[r2SCAN (our DFT code, on a learned potential's structure)] a (10-11) grain boundary in Ru with S in hole 1 and S for its tight atom: specific resistance = 1.331 fΩ m²
[LDA (SIESTA, unrelaxed, minimal basis)] Σ13(510) boundary of Mo with S occupying interstitial position 1: specific resistance = 0.5282 fΩ m²
[LDA (CP2K, on a learned potential's structure)] Σ = 17 (410) boundary in molybdenum: specific resistance = 0.788 fΩ m²
[r2SCAN (our DFT code, on a learned potential's structure, mesh ang: 36, transmission mesh ang: 180)] Σ3(111) GB in Ir with Si segregated to the large-volume substitutional site in a 2-fold supercell: specific resistance = 0.7946 fΩ m²
[LDA (CP2K, unrelaxed, minimal basis)] a Σ3(111) grain boundary in Cu with its roomy atom taken out and S for its tight atom, in a 3-fold cell: specific resistance = 0.7777 fΩ m²
[LDA (CP2K, unrelaxed, minimal basis)] Cu Σ11(113) GB + B_i (site 1) + H_i (site 2): specific resistance = 0.9755 fΩ m²
[LDA (CP2K, unrelaxed, minimal basis)] Σ5(210) iridium grain boundary with phosphorus occupying interstitial position 1: specific resistance = 0.4405 fΩ m²
[r2SCAN (CP2K, on a learned potential's structure, mesh ang: 28, transmission mesh ang: 130)] Σ5(310) grain boundary in Mo with O at interstitial site 1, C at interstitial site 2 and S substituted at the tight site: specific resistance = 1.662 fΩ m²
[LDA (CP2K, on a learned potential's structure)] Σ3 twist (110) grain boundary in Cu, second form, with its roomy atom taken out, in a 2-fold cell: specific resistance = 0.1845 fΩ m²
[r2SCAN (CP2K, on a learned potential's structure)] Ru (20-23) grain boundary (structure 2): specific resistance = 0.7124 fΩ m²
[LDA (SIESTA, on a learned potential's structure, single-ζ)] a Σ11(113) grain boundary in Cu with C in hole 1, in a 2-fold cell: specific resistance = 0.5439 fΩ m²
[r2SCAN (our DFT code, on a learned potential's structure)] a (10-11) grain boundary in Ru with O in hole 1 and O for its roomy atom: specific resistance = 0.9692 fΩ m²
[r2SCAN (our DFT code, on a learned potential's structure)] Σ3(112) boundary in tungsten containing an interstitial boron impurity at site 1: specific resistance = 1.239 fΩ m²
[LDA (CP2K, unrelaxed, basis: double-ζ polarised)] Σ13(320) boundary of Mo with O occupying interstitial position 1: specific resistance = 0.8211 fΩ m²
[LDA (SIESTA, on a learned potential's structure, single-ζ)] Σ11(113) Ir GB with Cl inserted interstitially at position 1: specific resistance = 0.6722 fΩ m²
[LDA (CP2K, unrelaxed, basis: double-ζ polarised)] a Σ3(111) grain boundary in Mo with C in hole 1: specific resistance = 1.089 fΩ m²
[LDA (CP2K, unrelaxed, minimal basis)] Σ = 19 (331) iridium grain boundary: specific resistance = 0.4504 fΩ m²
[LDA (SIESTA, unrelaxed, basis: double-ζ polarised)] a Σ3(112) grain boundary in W with B in hole 1 and Si for its tight atom, in a 2-fold cell: specific resistance = 1.417 fΩ m²
[LDA (CP2K, on a learned potential's structure)] Σ13(510) W grain boundary co-doped with P in interstitial position 1 and Si on the open W site: specific resistance = 1.407 fΩ m²
[LDA (SIESTA, unrelaxed, minimal basis)] (10-12) grain boundary in Ru with C in hole 1 and C in hole 3 and its roomy atom taken out, in a 2-fold cell: specific resistance = 0.4682 fΩ m²
[r2SCAN (CP2K, on a learned potential's structure)] Σ3(111) grain boundary in Cu with B in hole 1 and B for its roomy atom: specific resistance = 0.4794 fΩ m²
[r2SCAN (our DFT code, on a learned potential's structure)] Σ27(115) rhodium grain boundary with one phosphorus atom occupying interstice 1 and another occupying interstice 2: specific resistance = 0.8559 fΩ m²
[LDA (CP2K, unrelaxed, basis: double-ζ polarised)] a Σ3(112) grain boundary in Ir with O in hole 1: specific resistance = 0.4862 fΩ m²
[LDA (CP2K, on a learned potential's structure, mesh ang: 20, transmission mesh ang: 65)] Σ3(111) grain boundary in Cu with O in hole 1 and O for its roomy atom and its tight atom taken out, in a 7-fold cell: specific resistance = 0.8351 fΩ m²
[LDA (CP2K, on a learned potential's structure)] Σ3(112) boundary in molybdenum, modeled in a 2-fold cell, with C occupying interstitial void 2 and S substituting for Mo at the compressed site: specific resistance = 0.913 fΩ m²
[LDA (SIESTA, on a learned potential's structure, basis: double-ζ polarised)] Σ5(210) boundary of cobalt with its compressed atomic site left vacant: specific resistance = 0.5184 fΩ m²
[LDA (CP2K, on a learned potential's structure)] a Σ27(115) grain boundary in Rh with Si in hole 1 and Si in hole 2: specific resistance = 1.037 fΩ m²
[r2SCAN (our DFT code, on a learned potential's structure)] Si-doped Cu Σ5(310) GB (tight-site substitution): specific resistance = 0.4272 fΩ m²
[r2SCAN (CP2K, on a learned potential's structure, mesh ang: 28, transmission mesh ang: 130)] a Σ9(221) grain boundary in Cu with C in hole 1 and C in hole 3 and C for its roomy atom and S for its tight atom: specific resistance = 2.095 fΩ m²
[r2SCAN (our DFT code, on a learned potential's structure)] Σ17(410) grain boundary in W with O at interstitial site 1: specific resistance = 1.383 fΩ m²
[LDA (CP2K, on a learned potential's structure)] Σ5(310) rhodium grain boundary with oxygen occupying interstitial position 1: specific resistance = 0.4996 fΩ m²